Simulation summary

Compound; Space group; Case; Functional; Cleaving energy [J/m2]
Ga6Se5S; Cm; sheet, 1 layer; SevenNet-l3i5+D3(BJ) (machine-learned potential); 0.31